Simulation summary

Cu segregated to the coincidence interface between Ir(111) and Ti(0001), area per solute 1.02 nm², surface cell ratio 16:13, relative rotation 13.9°, residual Ti strain 2.7% / 2.7%
functional: r²SCAN
remark: this method missed its lab check; an idealized interface, with no sites tried inside the Ti; the interface's composition is only metastable; a lower structure may exist; the conductor would break within itself first
Rice-Wang embrittlement energy per solute atom, signed negative for embrittlers and positive for cohesion enhancers, solute ending up on the Ir fracture surface: -0.10 eV
change in work of separation per unit area (solute on the Ir fracture surface): -0.02 J/m2

Si, Bi–N defect pair (Bi(Si)–N(i)), charge +1, spin 1/2, about Cs symmetry, nucleus: Si with 4 Si at 2.34 to 2.36 Å, 5.73 Å from the atom with the most spin, mean of 2 alike
functional: PBEsol on HSE06 geometries
remark: sensitive to the k-mesh
atomic spin population (Voronoi partitioning): 0.009 electrons

the aqueous cleavage of the Si-N bond of SiF3-N(SiH3)2 (a cluster model of silicon nitride) by H3PO4, no further explicit waters, etchant at 1 mol/L, associative path
functional: DLPNO-CCSD(T)/CBS//B3LYP-D4 plus ωB97M-V/SMD solvation
remark: this method missed its lab check
relative free energy of the product complex (PC) at 25 °C, with the sum of the isolated reactants set to zero: 4.1 kJ mol⁻¹

amorphous ZnSnO3 network, reaction Zn-O + HF → Zn-F + H-O of one molecule with one Zn-O bond, at one 2 Å bond picked for a low transition state and for a low product, with the attacked Zn bonded to 4 O, and the leaving O to 1 Zn and 2 Sn at angles of 102° and 117° to the bond
functional: rev-vdW-DF2 on r²SCAN+rVV10 geometries
remark: the same calculation in r2SCAN+rVV10 missed its lab check on reaction energies; a learned potential made the glass; other bonds change too; the search is unsure in glasses with a metal; the molecule falls apart with no barrier; the attacked bond doesn't fully break; includes a lasting rearrangement of the glass
reaction energy relative to the gas-phase molecule and the pristine glass (negative = exothermic): -1.21 eV

reaction Sc(MeCp)2* + H* → Sc(MeCp)* + MeCpH* on Sc/Si-terminated ScSi(010) (axes c < a < b), MeCpH: 1-methylcyclopentadiene
functional: harmonic transition-state theory on RPBE//rev-vdW-DF2
remark: the saddle is only one stage's, and another may be higher; DFT didn't follow the whole path
log10 of the forward rate constant in s⁻¹ at 200 °C, per site at unit coverages: -10.6
log10 of the forward rate constant in s⁻¹ at 300 °C, per site at unit coverages: -6.4
log10 of the forward rate constant in s⁻¹ at 400 °C, per site at unit coverages: -3.4
lg(k_rev/s⁻¹) at 300 °C, site-normalised, unit coverages: 9.9

hexagonal La2O3 in P-3m1, Hf–vacancy defect pair (HfLa–VO), charge +1, on the O site with 6 La at 2.73 Å, atom: O with 1 Hf at 2.04 Å and 3 La at 2.43 to 2.48 Å, 2.0 Å from the defect
functional: r²SCAN ΔSCF
remark: such values missed their lab check
O 1s XPS chemical shift vs. the equivalent site in the defect-free crystal: 0.45 eV
O 1s core-level shift with respect to the site-averaged pristine bulk value: 0.58 eV
initial-state contribution to the O 1s core-level shift relative to the same site in the perfect crystal: 0.43 eV
core-hole screening component of the oxygen 1s XPS chemical shift vs. the same crystallographic site in the defect-free crystal: 0.02 eV

cubic ZrC in Fm-3m, Re substitutional on Zr (ReZr)
functional: optB86b-vdW on r²SCAN geometries
remark: not checked against measurements
heat of solution of rhenium (references: bulk Re and bulk Zr): 3.05 eV

amorphous indium-zinc oxide (1:2 In:Zn), O atom (neighbours Zn at 1.84 Å (which has 3 O), Zn at 1.89 Å (4 O), In at 2.02 Å (5 O); 3.56 Å from the defect) at an O vacancy (charge 0; the missing O was bonded to 1 In and 3 Zn; nearest metals Zn at 1.7 Å, In at 2.4 Å, Zn at 2.4 Å, Zn at 2.7 Å and Zn at 3.0 Å), convolved with a 1 eV broadening function, energies calibrated on the observed peak of ZnO
functional: LAK with a full core hole on r²SCAN geometries
remark: not checked against measurements; a learned potential made the glass
maximum cross-section σ_max of the 1st of 3 O K-edge absorption peaks: 0.65 Mb
oxygen K-edge photoabsorption cross section at peak 2 of 3: 1.03 Mb
absolute height of the 3rd of 3 oxygen K-edge absorption peaks: 0.53 Mb

fluorinated monoclinic HfO2(-111) surface at a F coverage of 18.3 nm⁻², reaction Hf* + 4 F* + Hdmae(g) → Hf vacancy + HfF3(dmae)(g) + HF(g) (dmae = 2-dimethylaminoethoxide) at a top Hf atom (originally bonded to 6 F; already out on the surface, 6.3 Å from its lattice site), on a reconstructed surface, cell area 1.31 nm²
functional: HSE06-D3(BJ)//r²SCAN+rVV10
remark: r2SCAN+rVV10 missed its lab check on which materials etch; the surface has many rebuilt forms, and lower ones may exist; the surface is metastable, as it has a lower form
overall reaction energy, normalized per atom removed: 2.17 eV

gas-phase dissociative electron attachment e⁻ + S(NEt2)2 → S(NEt2) + NEt2⁻
functional: ωB97M-V//ωB97X-D3(BJ)
remark: not checked against measurements
thermochemical threshold at 0 K: 1.33 eV

rutile SnO2 in P42/mnm, Bi on Sn's site, net spin 0 μB at charge +1 and 1 μB at charge 0
functional: r²SCAN
remark: such barriers missed their lab check, and real ones can be far lower
classical hole-capture energy barrier from the crossing of the configuration-coordinate curves, initial charge 0: 0.14 eV

alpha-quartz SiO2 in P3_221, C–vacancy defect pair (CO–VO), spin-polarized, total moment 1 μB at charge state -1 and 0 μB at charge state -2
functional: HSE06
generalized coordinate change ΔQ, charge states -1/-2: 2.18 amu^½ Å
ΔR_max between charge states -1 and -2: 0.30 angstrom

amorphous InGaZnO4 (cooled at 270 K/ps), hydroxyl's O at interstitial H (charge +1)
functional: LAK with a full core hole on r²SCAN geometries
remark: such values missed their lab check; a learned potential made the glass; some sites include a lasting rearrangement of the glass
average defect-induced shift in the spectral centroid of the O K edge, same atom with and without the defect, for the 6 absorbing sites bonded to 1 In, 1 Ga and 1 Zn: 1.17 eV
site-averaged oxygen K-edge X-ray absorption centroid shift (6 sites bonded to 1 indium and 2 zinc atoms, each referenced to the same atom without the defect): 0.83 eV

rhombohedral LaAlO3 in R-3c, Ca on La's site next to a vacancy of O, in its lowest form at each charge
functional: HSE06
remark: rough, as the host's stress is far from linear; not checked against measurements
min eig(Pij), elastic dipole tensor, q = +1, EF − E_VBM = 0 (positive for expansion): -5.4 eV
elastic dipole P_mid (intermediate eigenvalue, positive for outward expansion of the crystal), charge +1, EF = VBM: -2.4 eV
most positive principal value of the elastic dipole tensor for charge state +1, Fermi level pinned at the VBM (positive for an expansive defect): -1.4 eV

the reaction Al(CH3)(Cp)* → Al(CH3)* + (Cp)* on Al-terminated Ni2Al3(10-11)
functional: harmonic transition-state theory on rev-vdW-DF2
remark: this method missed its lab check on barriers
lg(k_fwd/s⁻¹) at 200 °C: 11.2
lg(k_fwd/s⁻¹) at 300 °C: 11.6
lg(k_fwd/s⁻¹) at 400 °C: 11.8
lg(k_rev/s⁻¹) at 300 °C, site-normalised, unit coverages: 2.7

reaction Ir(EtCp)(CO)2* → Ir(cyclo[C(CHCH3)CHCHCHCH])(CO)2* + H* on Ir(111) precovered with 5.6 CO per nm², in-plane cell area 1.61 nm²
functional: harmonic transition-state theory on RPBE//rev-vdW-DF2
remark: any barrier to entering the layer is left out; may be too fast, as any rise to the separated fragments isn't counted
decadic logarithm of the reactive sticking coefficient at 300 °C in the absence of blocking by the layer: -21.3